Calculations on the reaction RuCp2* → Ru(Cp)* + (Cp)* on Ru(10-15) precovered with 8.9 CO per nm² (slab area 1.69 × 10⁻¹⁴ cm² per cell) with optB88-vdW//rev-vdW-DF2 (remark: the same calculation in rev-vdW-DF2 missed its lab check on clean surfaces' barriers; the saddle has no imaginary mode on a rigid slab; any barrier to entering the layer is left out) yield an Ea,app (from the gas-phase reactant) of -0.60 eV.

Calculations on an In atom (bonded to 6 O; 3.42 Å from the defect) at an O vacancy (charge +2; the missing O was bonded to 1 In and 2 Ga; nearest metals Ga at 2.1 Å, Ga at 2.2 Å, In at 2.8 Å, In at 3.4 Å and In at 3.5 Å) in a-InGaZnO (In:Ga:Zn = 3:1:1) with HSE06 on r²SCAN geometries (remark: such values missed their lab check, which had only other elements; a learned potential made the glass) yield a ¹¹⁵In NMR quadrupolar coupling parameter C_Q of -318 MHz.

Calculations on thermal ALD of CuAl2 on Al/Cu-terminated θ-CuAl2(101) from Cu(hfac)2, then AlI3, then H2 (doses: 10 Pa for 2 s then 100 Pa for 10 s then 100 Pa for 10 s, with 5 s purges, hfac: hexafluoroacetylacetonate) with a mean-field microkinetic model on rev-vdW-DF2 (worse than guessing on published processes) (remark: this model missed its lab check; the precursor already loosens a ligand as it lands; the model has no sink for the precursor's carbon, so any that stays limits growth; saturation is unsure, as dense layers rebuild the surface; no growth of CuAl2, with solid AlF3 favoured; that may be false, as this functional puts deposition too far uphill) yield a net Al deposition per ALD cycle at 100 °C of 0.00 atoms/nm² and a net Cu deposition per ALD cycle at 100 °C of 0.00 atoms/nm².

With PW6B95-D3(BJ)//ωB97X-D3(BJ), we obtain for the gas-phase oxidative addition IrCp(CO) + Cl2 → IrCpCl2(CO) (remark: the same calculation in ωB97M-V missed its lab check on transition metals' reaction enthalpies; strong spin-orbit coupling is left out) a ΔH of reaction at 298 K of -394.4 kJ/mol.

With optB88-vdW//rev-vdW-DF2, we obtain for the cleavage of cyclo[CH2CH2CH2CH2CH2CH2]* to cyclo[CH2CH2CH2CH2CH2CH]* + H* on C49-TiSi2(021), Si termination, with axis lengths a < c < b (remark: not checked against measurements) a reaction energy relative to isolated adsorbed species, without coadsorbate interactions of -0.35 eV.

Calculations on a complex of a P-on-Si substitution and a P-on-Si substitution in beta-Si3N4 (P6_3/m) (total spin moment of 1 μB in the -1 charge state and 0 μB in the -2 charge state) with DD-r²SCAN (remark: it has rearranged away from the named sites; one charge is never the lowest (negative U)) yield a mass-weighted displacement ΔQ between charge states -1 and -2 of 2.13 amu^½ Å and a largest shift in atomic position between the relaxed -1 and -2 charge states of 0.26 Å.

With LDA, we obtain for polar orthorhombic Hf0.5Zr0.5O2 (space group Pca2₁) ((011) film, +1% biaxial strain, Hf16Zr16O64 SQS cell, homogeneous polarization switching with polar and spacer layers interchanged) (remark: not checked against measurements) a ferroelectric switching energy barrier of 63.8 meV per formula unit and a ferroelectric polarization Ps along c, half of the total reversal 2P_s of 54.7 μC cm⁻².

Calculations on the reaction Ti(N(CH3)2)2Cl2* → Ti(N(CH3)2)Cl2* + N(CH3)2* on Al-terminated Al3Ti(110) precovered with 2.9 N(CH3)2 per nm² (slab area 1.4 × 10⁻¹⁴ cm² per cell) with RPBE//rev-vdW-DF2 (remark: the layer rearranges into a higher form than its reference, and a lower one may exist; the reactant is unbound in this method, so this means little) yield an energy barrier for the surface reaction from the adsorbed initial state of 1.15 eV.

With HSE06 ΔSCF on r²SCAN+rVV10 geometries, we obtain for a C atom (bonded to 3 H and N; one of 8 alike) of intact adsorbed Zr(NMe2)4 on Si(100)-(2×1):H,NH2 with one of each on every dimer and all NH2 along the same edge of the row (adsorbate coverage of 0.85 per nm²) (remark: its lab check passed, but had no case like this) a C 1s binding energy (referenced to the vacuum level of the adsorbate-free surface, calibrated to one measured line) of 289.71 eV.

Calculations on the reaction SiF4* → SiF3* + F* on Si-terminated tetragonal WSi2(112) precovered with 14.5 Si per nm² (1.24 nm² cell) with optB88-vdW//rev-vdW-DF2 (remark: not checked against measurements; an adsorbed state may be short-lived; the surface itself rearranges; the search may have missed a lower arrangement of the layer) yield a reaction energy relative to isolated adsorbed species, without coadsorbate interactions of -1.17 eV.

Calculations on an In atom (bonded to 5 O; 3.88 Å from the defect) at interstitial H (charge -1; as H on metal; nearest metals Zn at 1.8 Å, In at 1.9 Å, Ga at 2.6 Å, Ga at 3.0 Å and In at 3.0 Å) in a-InGaZnO (In:Ga:Zn = 3:2:1) with HSE06 on r²SCAN geometries (remark: such values missed their lab check, which had only other elements; a learned potential made the glass; usually not the lowest form at this charge) yield a ¹¹⁵In NMR quadrupolar coupling parameter C_Q of -140 MHz.

With r²SCAN with semicore states, we obtain for a Zn atom (bonded to 4 O at 1.96 to 2.09 Å) in a-InGaZnO (In:Ga:Zn = 2:3:1) (non-defective cell, melt-quench realization 7) (remark: such values missed their lab check; a learned potential made the glass) a ⁶⁷Zn quadrupole coupling constant (C_Q) of 10.7 MHz.

Calculations on Ba-doped tetragonal (P42/nmc) HfO2 with Ba on 6.25% of cation sites and compensating vacancies on 3.12% of O sites (epitaxially strained to the (111) plane of the polar phase at +2% biaxial strain, in its own lowest-energy orientation, single Hf30Ba2O62 SQS) with LDA (remark: the same calculation in r2SCAN+rVV10 missed its lab check; the tetragonal cell is distorted, and is tetragonal only on average) yield an average low-frequency dielectric constant at constant strain of 27.1, a strain-clamped static relative permittivity normal to the film, c axis at about 55° to the normal of 23.8, a lowest principal static dielectric constant at constant strain of 21.7, an intermediate principal component of the static permittivity tensor (clamped) of 28.4 and a largest eigenvalue of the static dielectric tensor at fixed strain of 31.2.

Calculations on a surface Zn atom (bonded to 3 O; 1.5 Å below the adsorbate-free surface's top heavy atom) beside intact adsorbed Si2H6 on hydroxylated (0001) slab of wurtzite ZnO (bridging OH: 5.6 nm⁻²) (adsorbate coverage of 0.92 per nm²) with r²SCAN+rVV10 (remark: the slab has an unscreened polarization field; at best metastable, as a reacted form is lower; a bond of the surface opens) yield a Zn-O bond length (min) of 1.91 Å and a length of the longest zinc–oxygen bond of 1.92 Å.

With r²SCAN+rVV10//rev-vdW-DF2, we obtain for the reaction Ir(C2H4)2(acac)* + O* → Ir(CH3C(O)CHC(CH2)O)(C2H4)2* + OH* on Ir(100) (acac: acetylacetonate) (remark: this method puts whole depositions too far uphill; a bond is so stretched that an adsorbate may be little more than its pieces) a reaction energy relative to isolated adsorbed species, without coadsorbate interactions of -1.02 eV.

Calculations on a complex of a S-on-O substitution and a C-on-O substitution in monoclinic HfO2 (P2_1/c) (charge -1, spin 1/2, on the O site with 4 Hf at a mean 2.20 Å and the O site with 3 Hf at a mean 2.08 Å, about C1 symmetry, nucleus: S with 4 Hf at 2.37 to 3.02 Å, 1 C at 2.39 Å and 1 O at 2.70 Å, part of the defect, 2.39 Å from the atom with the most spin) with r²SCAN on HSE06 geometries (remark: this charge is never the stable one) yield a net spin within the atom's Voronoi cell of 0.208 electrons.